First-principles data

| compound | space group | system | theory | remark | result |
|---|---|---|---|---|---|
| zinc-blende BP | F-43m | interstitial H, charge +1, no free-carrier scattering, 1e20 defects/cm³, 300 K, relaxation-time approximation | r²SCAN + T-matrix and Boltzmann transport | this method missed its lab check on dopants that give free carriers; rough, as an atom is too loosely held to be harmonic; its structure depends on the supercell's size | phonon frequency at 50% cumulative lattice thermal conductivity 4.1 THz; Λph at 50% cumulative κph 360 nm |
| HNMe2 adsorbed on amorphous SiO2 with 2.1 OSiMe3 and 2.1 OH per nm² | - | molecularly adsorbed at 0.69 per nm² | ωB97M-V//r²SCAN+rVV10 | not checked against measurements; distant slab atoms move, so it may depend on the cell's size; one small patch, and a learned potential made the glass; the surface is metastable, as it has a lower form | Ead (negative values indicate attraction to the surface) -0.88 eV |
| 4H-SiC | - | pair made of interstitial hydrogen and nitrogen replacing carbon, 4H polytype, charge +1, spin 1/2, on the quasi-cubic site of C, about Cs symmetry, nucleus: N with 4 Si at 1.89 to 1.92 Å, part of the defect, 2.3 Å from the atom with the most spin | r²SCAN on HSE06 geometries | this charge is never the stable one | ¹⁴N nuclear quadrupole coupling constant -0.14 MHz; spin-up minus spin-down electron count in the atom's Voronoi cell 0.021 electrons |
| amorphous 1:2:1 indium-gallium-zinc oxide | - | O atom (bonded to 3 In and 1 Ga at 1.95 to 2.22 Å), no defects, quench #3 | r²SCAN | such values missed their lab check; a learned potential made the glass | C_Q(¹⁷O) 1.58 MHz; quadrupole asymmetry parameter η 0.34 |
| gas-phase reaction HfBr4 → HfBr3 + Br | - | - | a collision-limit estimate on r²SCAN-D4//PBE0-D3(BJ) with Lindemann falloff | not checked against measurements | log10 of the upper limit to the rate constant in s⁻¹ at 300 °C in 100 Pa of N2 -22.6 |
| amorphous In-Ga-Zn oxide (In:Ga:Zn = 2:1:1) | - | O atom (bonded to 4 In at 2.15 to 2.47 Å), defect-free, quenched sample 7 | r²SCAN | such values missed their lab check; a learned potential made the glass | C_Q(¹⁷O) -1.50 MHz; quadrupole asymmetry parameter η 0.43 |
| underdense amorphous InGaZnO4 of density 5.53 g/cm³ | - | Zn atom (neighbours O at 1.86, 1.92, 2.08 and 2.09 Å; nearest metal Zn at 2.89 Å; 2.42 Å from the defect) at interstitial H (charge +1; as a hydroxyl; nearest metals Zn at 2.4 Å, Zn at 2.4 Å, Zn at 2.4 Å, Ga at 2.4 Å and In at 2.7 Å) | LAK on r²SCAN geometries | such values missed their lab check; a learned potential made the glass | ⁶⁷Zn quadrupole coupling constant (C_Q) -34.9 MHz; quadrupole asymmetry parameter η 0.22 |
| diamond cubic Si | Fd-3m | interstitial cobalt, charge +1, spin 1, about Td symmetry, nucleus: Si with 4 Si at 2.35 to 2.39 Å and 1 Co at 2.43 Å, 2.43 Å from the atom with the most spin, mean of 4 alike | DD-PBE0 on HSE06 geometries | the isotropic part lacks core polarization | isotropic HFCC of ²⁹Si -4.98 MHz; axial spin-dipolar term b of the ²⁹Si A-tensor (A∥ = a_iso + 2b) 1.70 MHz |
| O vacancy decorated with 2 H atoms near the amorphous Al2O3/amorphous InGaZn4O7 interface | - | within non-crystalline Al2O3, 1.9 Å from interface no. 1 | HSE | one site in one model; a lower structure may be missing; not checked against measurements | total energy gain from adding 2 free H atoms, charge state +2 throughout 4.31 eV; total binding energy with respect to 2 isolated H atoms (positive = stable), Fermi level at the a-InGaZn4O7 conduction band edge 4.31 eV |
| free pair of neutral nickel and bismuth atoms | - | in the lowest electronic state located | scalar-relativistic r²SCAN | - | E(HOMO) at a distance of 0.35 Å -3.02 eV; E(HOMO) at a distance of 0.4 Å -4.24 eV; E(HOMO) at a distance of 0.45 Å -3.73 eV; E(HOMO) at a distance of 0.5 Å -3.65 eV; E(HOMO) at a distance of 0.6 Å -4.22 eV; E(HOMO) at a distance of 0.7 Å -5.19 eV |
| clean ruthenium (0001) surface | - | bis(ethylcyclopentadienyl)ruthenium adsorbed on a full inhibitor layer of methoxytrimethylsilane (bound by SiMe3(OMe) → SiC4H11O* + ½ H2; 2.5 per nm²), less one molecule per cell,, 1.57 nm² supercell | rev-vdW-DF2//r²SCAN+rVV10 | not checked against measurements | molecular E_ads, negative for exothermic adsorption -0.79 eV |
| interstitial O in non-crystalline In-Zn oxide of metal ratio In:Zn = 1:3 | - | at a site where it rests at charge 0 as a peroxide ion, with O bonded to Zn at 1.94 Å, Zn at 2.09 Å, In at 2.42 Å, and O bonded to Zn at 2.01 Å, In at 2.16 Å, Zn at 2.50 Å | HISS | a learned potential made the glass; not checked against measurements, and a related check on crystals missed; a single hole may be bound too weakly; one site in one model | effective Hubbard correlation energy U of the defect -0.56 eV |